| formula | case | theory | remark | result |
|---|---|---|---|---|
| clean TiN(100) surface | reaction C5H9O2* → C4H9* + CO2 at a full inhibitor layer of pivalic acid (bound by tBuCOOH → C5H9O2* + ½ H2; 3.9 per nm²), 1.78 nm² periodic slab model | transition-state theory on r²SCAN+rVV10 | this method missed its lab check on layers' densities and losses; from a constrained structure, not a true saddle; its electronic state is in doubt; the path was followed in a higher electronic state; the saddle may be that of another motion; with estimated vibrations | Arrhenius activation energy of the forward reaction (250 °C) 3.30 eV; log10 of the prefactor of the forward reaction in s⁻¹ (250 °C) 13.3; log10 of the rate constant of the forward reaction in s⁻¹ (250 °C) -18.5; log10 of the reverse rate constant in s⁻¹ (250 °C) 6.1 |
| dried non-crystalline SiO2 featuring exposed, strained Si sites and free OH groups at an areal density of 1.4 nm⁻² | tricarbonyl(trimethylenemethane)ruthenium adsorbed on a full inhibitor layer of butanethiol (bound by BuSH → C4H9S* + H*; 0.7 per nm²), 1.45 nm² periodic slab model | transition-state theory on optB88-vdW//r²SCAN+rVV10 | not checked against measurements; one patch of a glass that a learned potential made; the slab has a lower form; with estimated vibrations | Arrhenius activation energy of molecular desorption (250 °C) 0.74 eV; log10 of the rate constant of molecular desorption in s⁻¹ (150 °C) 8.7; log10 of the rate constant of molecular desorption in s⁻¹ (250 °C) 10.4; log10 of the rate constant of molecular desorption in s⁻¹ (350 °C) 11.5 |
| native oxide of Co metal (wurtzite CoO(0001) model, 5.7 bridging OH groups per nm²) | reaction O-H* + HfCl4 → O-HfCl3* + HCl at a full inhibitor layer of 3-hexyne (bound by hexyne + H* → C6H11*; 2.8 per nm²), less one molecule per cell,, 1.40 nm² periodic slab model | rev-vdW-DF2//r²SCAN+rVV10 | not checked against measurements; from a constrained structure, not a true saddle; the products lie above the transition state; this method nearly closes the oxide's gap | transition-state energy (relative to the separated reactants) -1.68 eV; shift of the transition-state energy by the inhibitor (inhibited less uninhibited surface, each at its best site) 0.38 eV |
| hydroxylated m-HfO2(-111) (2.3 terminal OH/nm², 2.3 bridging OH/nm²) | MoO2Cl2 adsorbed on a full inhibitor layer of butanethiol (bound by BuSH + OH* → C4H9S* + H2O; 3.8 per nm²), less one molecule per cell,, 1.31 nm² periodic slab model | rev-vdW-DF2//r²SCAN+rVV10 | not checked against measurements | molecular adsorption energy (negative if bound) -1.67 eV |
| OH/H-terminated Si0.5Ge0.5(100) (Si-OH and Ge-H on every dimer, alternating from side to side along the row) | reaction O-[C3H9Si]* + HfCl4 → O-HfCl3* + [C3H9Si]Cl at a full inhibitor layer of (dimethylamino)trimethylsilane (bound by SiMe3(NMe2) + H* → SiC3H9* + C2H7N; 3.3 per nm²), 1.22 nm² periodic slab model | rev-vdW-DF2//r²SCAN+rVV10 | not checked against measurements; a higher saddle may lie on the way; one random arrangement of the alloy | transition-state energy (relative to the separated reactants) 2.41 eV; activation barrier (from the adsorbed state) 2.71 eV |
| bare Cu(111) | reaction [C4H3S]* + HfCp(NMe2)3 → NMe2* + [C4H3S]Hf(C5H5)(NMe2)2* (HfCp(NMe2)3 = (cyclopentadienyl)tris(dimethylamido)hafnium) at a full inhibitor layer of thiophene (bound by thiophene → C4H3S* + ½ H2; 4.7 per nm²), 1.48 nm² cell, gas at 10 Pa | transition-state theory on optB88-vdW//r²SCAN+rVV10 | not checked against measurements; a structure isn't fully relaxed; from a constrained structure, not a true saddle; the final products' energy is unknown; with estimated vibrations | log10 of the net rate per site in s⁻¹, ignoring competing reactions (150 °C) -38.1; log10 of the net rate per site in s⁻¹, ignoring competing reactions (250 °C) -31.4; log10 of the net rate per site in s⁻¹, ignoring competing reactions (350 °C) -26.7 |
| clean Rh(111) surface | reaction [C6H5N]H* + Ru(EtCp)2 → [C6H5N]Ru(EtCp)* + EtCpH (Ru(EtCp)2 = bis(ethylcyclopentadienyl)ruthenium) at a full inhibitor layer of aniline (bound by aniline → C6H6N* + ½ H2; 3.0 per nm²), 0.99 nm² periodic slab model | r²SCAN+rVV10 | not checked against measurements; r2SCAN+rVV10's magnetism here may be an artefact | transition-state energy (relative to the separated reactants) 1.61 eV; reaction energy (from the separated reactants to the adsorbed products) 1.41 eV; reaction energy (from the separated reactants to the separated products) 2.08 eV |
| clean Co(0001) surface | reaction Hf(NMe2)4 → Hf(NMe2)3* + NMe2* (Hf(NMe2)4 = tetrakis(dimethylamido)hafnium) at a full inhibitor layer of butanal (bound by butanal → C4H7O* + ½ H2; 6.1 per nm²), less one molecule per cell,, 1.47 nm² surface unit cell, gas-phase pressure of 10 Pa | transition-state theory on r²SCAN+rVV10 | not checked against measurements; a structure isn't fully relaxed; from a constrained structure, not a true saddle; the final products' energy is unknown; the reference layer relaxed to a lower form; with estimated vibrations | log10 of the net rate per site in s⁻¹, ignoring competing reactions (150 °C) -49.0; log10 of the net rate per site in s⁻¹, ignoring competing reactions (250 °C) -40.7; log10 of the net rate per site in s⁻¹, ignoring competing reactions (350 °C) -35.0 |